We ran HISS on a neutral Pd_V center in NiPd2VGe2 (P-4m2, no. 115) (supercell of 24 atoms) and found that its mean density of states in a window of roughly ±0.4 eV centred on EF is 0.215 states/eV per atom, its electron spin polarization in an energy window around EF is -23.51 %, its total magnetization of the cell is 11.08 μB and its max. atomic spin moment ms is 2.340 μB.

We ran SCAN on BiSnAg (F-43m, no. 216) and found that its mean density of states in a window of roughly ±0.4 eV centred on EF is 0.362 states/eV per atom.

We ran PBEsol on Ti substituting for Al in MoAl12 (Im-3) (8.33% Ti) and found that its mean density of states in a window of roughly ±0.4 eV centred on EF is 0.508 states/eV per atom.

We ran TM on K2BaPtO4 (I-4m2) and found that its mean density of states in a window of roughly ±0.4 eV centred on EF is 0.918 states/eV per atom.

When a Ge_Bi center in BiAuCa (Cmc2_1, no. 36) (site fraction 1/8) is calculated with r2SCAN, the mean density of states in a window of roughly ±0.4 eV centred on EF is 0.140 states/eV per atom.

We ran TM on Be substituting for Fe in Fe2O3 (R-3c) (12.5% Be) and found that its mean density of states in a window of roughly ±0.4 eV centred on EF is 0.463 states/eV per atom, its electron spin polarization in an energy window around EF is -70.46 %, its total magnetization of the cell is 12 μB and its max. atomic spin moment ms is 3.781 μB.

We ran PBEsol on a neutral O interstitial in CsRbHgF6 (P3m1) (27-atom cell) and found that its mean density of states in a window of roughly ±0.4 eV centred on EF is 0.508 states/eV per atom.

When a neutral N-on-Cu antisite in Ca2CuN2 (I4/mmm) (25-atom cell) is calculated with PBEsol (remark: doubtful: the average over energy may be far from the value at the Fermi level itself, and can even change the other way), the mean density of states in a window of roughly ±0.4 eV centred on EF is 0.361 states/eV per atom.

When Ga5InSr3Ba2 (P-6m2, no. 187) is calculated with PBEsol, the mean density of states in a window of roughly ±0.4 eV centred on EF is 0.584 states/eV per atom.

When an In_Sn center (site 3 of 4) in Sn4TaS7Se3 (P3m1, no. 156) (site fraction 1/12) is calculated with HSE06+D3(BJ), the mean density of states in a window of roughly ±0.4 eV centred on EF is 0.159 states/eV per atom.

When Ga substituting for Al in Ti2Rh2CoCuAl2 (P-4m2) (1 in 8) is calculated with PBEsol, the mean density of states in a window of roughly ±0.4 eV centred on EF is 0.633 states/eV per atom, the electron spin polarization in an energy window around EF is 15.77 %, the total magnetization of the cell is 4.777 μB and the max. atomic spin moment ms is 0.978 μB.

When Zr substituting for Hf (15-fold site) in Hf3Se (Cmcm) (1 in 18) is calculated with HSE06, the mean density of states in a window of roughly ±0.4 eV centred on EF is 0.450 states/eV per atom.

When Au5Ag3Li3 (Cm, no. 8) is calculated with OFR2, the mean density of states in a window of roughly ±0.4 eV centred on EF is 0.259 states/eV per atom.

When a P_S center in PdSeS (P3m1, no. 156) (site fraction 1/9) is calculated with TASK, the mean density of states in a window of roughly ±0.4 eV centred on EF is 0.321 states/eV per atom.

We ran r2SCAN on RuCu3Al8 (C222) and found that its mean density of states in a window of roughly ±0.4 eV centred on EF is 0.373 states/eV per atom.

We ran r2SCAN on Al2GaCa2 (C2/m, no. 12) and found that its mean density of states in a window of roughly ±0.4 eV centred on EF is 0.410 states/eV per atom.

We ran PBEsol on Zn substituting for Au (site 3 of 3) in Ba2AgAu4Sb3 (C222) (1 in 12) and found that its mean density of states in a window of roughly ±0.4 eV centred on EF is 0.322 states/eV per atom.

We ran optB86b-vdW on AlNb4C2As (P-6m2, no. 187) and found that its mean density of states in a window of roughly ±0.4 eV centred on EF is 0.382 states/eV per atom.

When GaMnGe (P4/nmm, no. 129) is calculated with LDA, the mean density of states in a window of roughly ±0.4 eV centred on EF is 0.705 states/eV per atom, the electron spin polarization in an energy window around EF is -21.55 % and the max. atomic spin moment ms is 2.124 μB. Measurements on GaMnGe (P4/nmm) find an ordered moment of 1.66 μB (Cu2Sb type, for Mn, M(I) site).

We ran r2SCAN on La2PtAl3 (R-3m) and found that its mean density of states in a window of roughly ±0.4 eV centred on EF is 0.536 states/eV per atom.

We ran HSE06 on a neutral N interstitial in Ti11Sb5 (C2) (32-atom cell) and found that its mean density of states in a window of roughly ±0.4 eV centred on EF is 0.565 states/eV per atom.

When Cr3Si-type AlNb3 is calculated with AM05, the mean density of states in a window of roughly ±0.4 eV centred on EF is 1.290 states/eV per atom.

We ran r2SCAN on a Pd_V center in V2MgO4 (I4_1/amd, no. 141) (site fraction 1/8) (remark: doubtful: the cells may differ in a second way, such as a distortion that only some of them made, so their differences needn't come from the stated change) and found that its mean density of states in a window of roughly ±0.4 eV centred on EF is 0.371 states/eV per atom.

We ran HSE06 on InCd6CuO8 (P-42m, no. 111) and found that its mean density of states in a window of roughly ±0.4 eV centred on EF is 0.127 states/eV per atom, its electron spin polarization in an energy window around EF is -48.55 % and its max. atomic spin moment ms is 0.677 μB.